gas-phase dissociative ionization e⁻ + SnCl2(NCMe) → SnCl2 + MeCN⁺ + 2 e⁻, NCMe: acetonitrile / ωB97M-V//ωB97X-D3(BJ) (remark: not checked against measurements) / thermodynamic threshold (T = 0 K): 12.49 eV
gas-phase ion-pair formation e⁻ + La(OMe)2 → La(OMe)⁺ + OCH3⁻ + e⁻ / B2GP-PLYP-D3(BJ)//ωB97X-D3(BJ) (remark: not checked against measurements) / thermodynamic threshold (T = 0 K): 8.53 eV
gas-phase dissociative ionization e⁻ + SnMe3(SiMe3) → SnMe2(SiMe3)⁺ + CH3 + 2 e⁻ / B2GP-PLYP-D3(BJ)//ωB97X-D3(BJ) (remark: not checked against measurements) / thermodynamic threshold (T = 0 K): 8.76 eV
gas-phase dissociative ionization e⁻ + Rh(C4H6) → Rh + 1,3-C4H6⁺ + 2 e⁻, ligand: butadiene / r²SCAN-D4//ωB97X-D3(BJ) (remark: not checked against measurements; a ground state's spin is unsure; an atom's spin-orbit lowering may be too small) / thermodynamic threshold (T = 0 K): 10.86 eV
polar dissociation of an isolated CFBr$_{3}$ molecule to CFBr$_{2}$⁺ and Br⁻ by electron impact / r²SCAN-D4//ωB97X-D3(BJ) (remark: not checked against measurements) / thermodynamic threshold (T = 0 K): 7.08 eV
polar dissociation of an isolated MoO$_{2}$Cl(OH) molecule to MoO$_{2}$(OH)⁺ and Cl⁻ by electron impact / CCSD(T)//ωB97X-D3(BJ) (remark: not checked against measurements; some of this molecule's thresholds have a large triples correction) / thermodynamic threshold (T = 0 K): 9.65 eV
gas-phase dissociative ionization e⁻ + Ir(allyl)(CO)2 → Ir(allyl)(CO) + CO⁺ + 2 e⁻ / ωB97M-V//ωB97X-D3(BJ) (remark: not checked against measurements) / thermodynamic threshold (T = 0 K): 16.65 eV
electron-impact dissociative attachment of WF$_{4}$(OH) gas forming WF$_{3}$(OH) and F⁻ / PBE0-D3(BJ)//ωB97X-D3(BJ) (remark: not checked against measurements) / thermodynamic threshold (T = 0 K): 1.65 eV
the gas-phase dissociative electron attachment e⁻ + AlBr3(thf) → AlBr3⁻ + THF, thf: tetrahydrofuran / ωB97M-V//ωB97X-D3(BJ) (remark: not checked against measurements) / thermodynamic threshold (T = 0 K): 0.14 eV
gas-phase dissociative ionization e⁻ + PhSH → C6H5S (SMILES [S]c1ccccc1) + H⁺ + 2 e⁻, parent molecule: benzenethiol / r²SCAN-D4//ωB97X-D3(BJ) (remark: not checked against measurements) / thermodynamic threshold (T = 0 K): 16.88 eV
gas-phase ion-pair formation e⁻ + InCl(OEt) → In(OEt)⁺ + Cl⁻ + e⁻ / ωB97M-V//ωB97X-D3(BJ) (remark: not checked against measurements) / thermodynamic threshold (T = 0 K): 6.64 eV
electron-impact ion-pair formation from gas-phase SiF(OH)$_{2}$ yielding SiF(OH)⁺ and OH⁻ / PBE0-D3(BJ)//ωB97X-D3(BJ) (remark: not checked against measurements) / thermodynamic threshold (T = 0 K): 11.59 eV
gas-phase ion-pair formation e⁻ + BCl2(OiPr) → BCl(OiPr)⁺ + Cl⁻ + e⁻ / ωB97M-V//ωB97X-D3(BJ) (remark: not checked against measurements) / thermodynamic threshold (T = 0 K): 7.78 eV
gas-phase DEA reaction SnF$_{3}$ + e⁻ → SnF$_{2}$⁻ + F / r²SCAN-D4//ωB97X-D3(BJ) (remark: not checked against measurements) / thermodynamic threshold (T = 0 K): 1.63 eV
gas-phase ion-pair formation e⁻ + HfF4(NHMe2) → HfF3(NHMe2)⁺ + F⁻ + e⁻ / ωB97M-V//ωB97X-D3(BJ) (remark: not checked against measurements) / thermodynamic threshold (T = 0 K): 9.18 eV
gas-phase dissociative ionization e⁻ + Si(nPr)(OMe)2 → Si(nPr)(OMe) + OCH3⁺ (rearranged) + 2 e⁻ / r²SCAN-D4//ωB97X-D3(BJ) (remark: not checked against measurements) / thermodynamic threshold (T = 0 K): 10.88 eV